First-principles data

[DFT-PBEsol] wurtzite GaN with Sr on 8.33% of the cation sites and Hf on 8.33% of the cation sites, stress-free, one quasi-random Ga40Sr4Hf4N48 cell, single domain (remark: the same calculation in r2SCAN+rVV10 missed its lab check): piezoelectric coefficient d33 = 4.9 pm/V, piezoelectric coefficient d31 = -2.3 pm/V, piezoelectric coefficient d15 = -4.4 pm/V, d33,f piezo coefficient of a clamped thin film (c-axis direction) = 3.25 pm/V
[LDA on r2SCAN+rVV10 geometries] t-ZrO2 (101) slab in vacuum (P42/nmc, 6 cation layers), indexed on a 3.6 × 3.6 × 5.2 Å cell, bare, doped with 1 Nb for Zr and 1 N for O per 45 Å² cell, dopants in the middle layers (remark: not checked against measurements): Nb incorporation energy from monoclinic NbON with monoclinic ZrO2 formed = 0.705 eV per Nb, size of the change in the vacuum-level discontinuity caused by doping = 0.06 eV
[HSE06 on r2SCAN geometries] amorphous oxide with a metal composition of In:Ga:Zn = 3:2:1, In atom (bonded to 5 O and 1 H; to 6 O without the defect; 2.31 Å from the defect) at an O vacancy holding one H (charge +1; as H on metal; the missing O was bonded to 4 In; nearest metals In at 2.0 Å, In at 2.2 Å, In at 2.2 Å, In at 2.3 Å and Ga at 3.3 Å) (remark: such values missed their lab check, which had only other elements; a learned potential made the glass): C_Q(¹¹⁵In) = -209 MHz
[r2SCAN-D4//ωB97X-D3(BJ)] intermediate complex in the ligand exchange ReF6 + AlH3 → ReHF5 + AlH2F in the gas phase, doublet, old and new bonds both present (remark: not checked against measurements; strong spin-orbit coupling is left out): H − H(separated reactants) at 298 K = -117.1 kJ mol⁻¹
[r2SCAN+rVV10] clean NiAl(110) surface with an adsorbed Fe_2 cluster, lowest total energy among the structures sampled, no cluster-surface reaction (remark: this method missed its lab check): binding energy per atom relative to isolated adatoms (positive = bound) = 0.05 eV, E_(N−1) + E_1 − E_N (adsorbed clusters and isolated adatom) = 0.10 eV, energy per metal atom referenced to the bulk phase of the metal = 1.28 eV, per-atom atomisation energy of the adsorbed cluster into gas-phase atoms, leaving the clean slab = 3.60 eV
[PBEsol ΔSCF on r2SCAN+rVV10 geometries] a-HfO2 (6.7 OH/nm²), C atom (in C4H13HfN2O; bonded to 3 H and N; one of 4 alike) of the adsorbed product of the step O-Hf(NMe2)3* + H2O → O-Hf(NMe2)2(OH)* + HNMe2 (earlier: Hf(NMe2)4 binds at O-H and loses NMe2 as HNMe2), adsorbed at an areal density of 0.84/nm² (remark: its lab check passed, but had no case like this; one small patch, and a learned potential made the glass; the product may have lower forms): C 1s core ionization energy (relative to the vacuum level of the surface with no adsorbate, calibrated using one experimental peak) = 289.92 eV
[B2GP-PLYP-D3(BJ)//ωB97X-D3(BJ)] gas-phase dissociative ionization e⁻ + Pt(CO)2(PMe3) → Pt(CO)(PMe3) + CO⁺ + 2 e⁻ (remark: not checked against measurements): E_th (thermochemical, 0 K) = 15.02 eV
[r2SCAN+rVV10] a shorted capacitor of tetragonal (P4mm) BaTiO3 (001) between Cr(001) electrodes, 16 cation planes thick, ending in TiO2 below and BaO above, bcc Cr strained to fit the film, abrupt single-domain model, polarized away from the top interface (remark: not checked against measurements; carriers spilled into the film in r2SCAN+rVV10, so barriers and fields reflect a pinned band edge, not the interface): polarization perpendicular to the film for the geometry of its central layers, taken at zero electric field = 36.8 μC cm⁻², D at the film center = 37.6 μC cm⁻²
[r2SCAN with semicore states] amorphous In-Ga-Zn oxide (In:Ga:Zn = 2:3:1), O atom (bonded to 2 In and 1 Ga at 1.81 to 2.10 Å), defect-free, quenched sample 3 (remark: such values missed their lab check; a learned potential made the glass): C_Q (e²qQ/h) of ¹⁷O = 5.65 MHz
[DFT (r2SCAN)] C in Fd-3m, no. 227, germanium substitutional next to a carbon interstitial, charge -1, Cs symmetry, local vibrational mode: the 4th highest of 5 found about its light atoms, mostly of atoms other than the defect's C (remark: the defect has a further local mode, which wasn't calculated): fraction of the mode's kinetic energy on one C atom 1.32 Å from the defect C atom = 0.42, mode kinetic energy fraction on the top contributor of 4 nearby C atoms = 0.13, fraction of the mode's kinetic energy on one C atom 1.40 Å from the defect C atom = 0.10, mode kinetic energy fraction on the 2nd-largest contributor of 4 nearby C atoms = 0.07, normalised kinetic energy distribution (KED) weight of the C atom contributing 3rd most to the mode out of 4 nearby = 0.06, modal KE fraction (nearby C, 4th highest value of 4) = 0.03
[optB88-vdW//rev-vdW-DF2] SiH3Cl adsorbed on Si-terminated tetragonal WSi2(112) precovered with 9.6 CO per nm², 1.24 nm² cell (remark: the same calculation in rev-vdW-DF2 missed its lab check on clean surfaces; the surface itself rearranges; the layer rearranges into a lower form than its reference; an adsorbed state may be short-lived; the layer has a lower arrangement that the search missed; the search may have missed a lower arrangement of the layer; may include a further rebuilding of the surface; the layer is metastable): adsorption energy ΔE_ads (exothermic negative) = -0.46 eV, coverage-induced change in adsorption energy from the clean surface (positive if weaker) = -0.07 eV
[rev-vdW-DF2] H2* → 2 H* on acac-precovered Ru(10-15) (2.4 acac/nm²), 1.69 nm² cell, acac: acetylacetonate (remark: this method missed its lab check on clean surfaces' barriers; it may split as it lands): activation energy (E_a) relative to the adsorbed reactant state = 0.07 eV